Simulation summary

| Formula | Symmetry | System | Functional | Remark | Result |
|---|---|---|---|---|---|
| gas-phase dissociative ionization e⁻ + B(tBu)Cl2 → B(tBu)Cl⁺ + Cl + 2 e⁻ | - | - | CCSD(T)//ωB97X-D3(BJ) | not checked against measurements | thermochemical reaction threshold ΔE(0 K) 11.62 eV |
| bare Ru(0001) | - | C atom (bonded to 3 H and Si; one of 3 alike) of intact adsorbed SiMe3(OH), coverage 0.99 per nm² | RPBE ΔSCF on r²SCAN+rVV10 geometries | its lab check passed, but had no case like this | binding energy of the C 1s photoemission line (zero at the Fermi level, calibrated using one measured line) 284.05 eV |
| m-hafnium oxide | - | Zr–vacancy defect pair (Zr_Hf–V_O), O site in a shell of 4 Hf, mean radius 2.20 Å, charge states 0 and -1 with net moments of 0 μB and 1 μB respectively | HISS | such values missed their lab check | vertical defect-to-conduction-band transition energy, initial charge -1 1.59 eV |
| bare TiN(100) | - | RuO4 adsorbed on a full inhibitor layer of pivalic acid (bound by tBuCOOH → C5H9O2* + ½ H2; 3.9 per nm²), less one molecule per cell,, 1.78 nm² cell, gas at 10 Pa | transition-state theory on rev-vdW-DF2//r²SCAN+rVV10 | not checked against measurements; its electronic state is in doubt; with estimated vibrations | log10 of the equilibrium fractional coverage of the molecular (non-dissociated) precursor state at 250 °C, ignoring its reactions 0.0 |
| CO2 adsorbed on bare Cu(111) | - | coverage 1.14 per nm², intact | r²SCAN+rVV10 | - | surface deformation energy 0.00 eV; ΔE_def of the adsorbate 0.00 eV; interaction energy of the deformed adsorbate and surface -0.22 eV; E_c^nl contribution to E_ads -0.14 eV; change in zero-point vibrational energy on adsorption 0.00 eV; highest harmonic wavenumber of the adsorbate 2386 cm-1 |
| N vacancy in the near-interface region of SiO₂ on polar-face GaN | - | d = 1.3 Å from interface 1 into GaN, (0001) Ga-face of GaN abutting SiO₂, NN: 4 Ga | hybrid DFT (HSE06) | one site in one model; the defect moves or rebonds away from this site; includes a wider rearrangement of the stack; not converged with the cell's size; this method missed its lab check | effective U for charge state +2 -0.51 eV; effective U for charge state +1 1.25 eV |
| α-quartz silica | P3₂21, no. 154 | Te substituting for O, most stable configuration of each charge state | DFT (r2SCAN) | not checked against measurements | lowest principal value of the force dipole tensor at defect charge q = 0 (positive when it dilates the crystal) 7.3 eV; intermediate eigenvalue of the elastic dipole tensor in charge state 0 (positive for lattice expansion) 10.4 eV; maximum eigenvalue of the elastic dipole tensor P_ij for q = 0 (positive = expansive) 19.3 eV |
| the first transition state in the aqueous cleavage of the Ge-S bond of Ge(OH)3-SGeH3 (a cluster model of sulfur-passivated germanium) by HCl | - | 3 further explicit waters, etchant at 1 mol/L, its parts already together, associative path; at this point: Ge-Cl forms and H transfer | ωB97M-V/SMD//B3LYP-D4 | - | Wiberg index of the scissile Ge–S bond to the leaving group 0.57; IAO partial charge of the central Ge 1.47 e; charge of the departing S atom in the intrinsic atomic orbital basis -0.26 e; Ge-Cl Wiberg bond order (forming bond) 0.60 |
| AuScSi | P6̄m2, no. 187 | at the r2SCAN equilibrium geometry | HSE06 + Boltzmann transport with a constant mean free path | not checked against measurements | transverse Lorentz-force magnetoresistance Δρ/ρ (mean over three axes, B × MFP = 100 T nm) 1.2 %; transverse Lorentz-force magnetoresistance Δρ/ρ (mean over three axes, B × MFP = 1000 T nm) 96 %; longitudinal orbital MR (three-axis average, field × mean free path = 100 T nm) 0.068 %; longitudinal orbital MR (three-axis average, field × mean free path = 1000 T nm) 1.5 % |
| gaseous (1,5-cyclooctadiene)(ethylcyclopentadienyl)iridium (Ir(EtCp)(cod)) | - | C atom (bonded to H, 2 C and Ir; C-C 1.42 to 1.44 Å, C-Ir 2.28 Å; one of 2 alike), gas phase, single molecule | HSE06 ΔSCF on r²SCAN+rVV10 geometries | its lab check passed, but lacked some of these elements | C 1s ionization potential (IP, relative to vacuum, aligned to one experimental line) 290.05 eV; ΔE_B(C 1s) relative to C bound to 4 H in CH₄(g) -0.80 eV |
| gaseous ReH4 | - | name: rhenium tetrahydride | ωB97M-V without VV10//ωB97X-D3(BJ) | - | electric dipole moment 0.00 D |
| SiO₂ layer on Si(001) | - | Si dangling bond (backed by three Si, a model of the Pb1 centre) with added O near the interface, 0.7 Å from interface 2 on the Si side | hybrid DFT (HSE06) | one site in one model; the site was built around H, so may be tight; a lower structure may be missing; the passivant also bonds to other atoms; the defect moves or rebonds away from this site; a nearby site is lower; not checked against measurements | ΔE_rxn for passivation (ref. molecular O₂, E_F at Si midgap, neg. = exothermic) -2.91 eV; passivation reaction energy (negative if exothermic) from H2O, releasing H2 (Fermi level at mid-gap of Si) -0.30 eV |